MnAl2B6 (#12)
functional: MACE-MPA-0 (machine-learned potential)
E_form: -0.13 eV atom⁻¹

cubic perovskite lead metastannate (#221)
functional: PBE
average electron effective mass: 0.25 m_0